Compound & System & Theory & Remark & Result \\
\hline
Ir(111), with a quarter layer of O in fcc hollows (2×2) & surface Ir atom (bonded to 9 Ir, and to C of the adsorbate; 1.3 Å below the adsorbate-free surface's top heavy atom; one of 3 alike) beside reacted hexafluorobutadiene (split into F (on Ir) and C4F5 (on Ir and O)), coverage 0.98 per nm² & r²SCAN+rVV10 & other products may be lower & Ir-Ir bond length (min) 2.64 Å; max. Ir-Ir bond distance 2.82 Å; d(Ir–C_ads) 2.07 Å \\
electron-impact cracking of MoF$_{5}$(NCO) gas to MoF$_{4}$(NCO)⁺ + F + 2e⁻ & - & B2GP-PLYP-D3(BJ)//ωB97X-D3(BJ) & not checked against measurements & thermodynamic threshold energy at 0 K 12.86 eV \\
α-cristobalite SiO2(101) with 4.9 single silanols per nm² & band of the skeletal bend at N bonded to two C and Hf (mixed with the Hf-N stretch of N bonded to two C and Hf; rock of CH3 bonded to N; one mode per cell) at the reacting site before the step O-Hf(C5H5)(NMe2)2* → O-HfH(C5H5)(NMe2)* + MeN=CH2 (earlier: HfCp(NMe2)3 binds at O-H and loses NMe2 as HNMe2), 1.6 nm² cell & DFT-PBEsol & such values missed their lab check in r2SCAN+rVV10 & harmonic frequency 462 1/cm \\
second transition state in the aqueous oxidation of the Si-Ge bond of SiH(OH)2-GeH3 (a cluster model of SiGe) by H2O2 & 3 further explicit waters, etchant at 1 mol/L, multistep oxidation; at this point: 2 H transfers & ωB97M-V/SMD//B3LYP-D4 & - & Si-Ge WBO (bond to leaving group) 0.83; intrinsic atomic orbital (IAO) charge on the Si center 1.28 e; intrinsic atomic orbital (IAO) charge of the departing germanium 0.11 e \\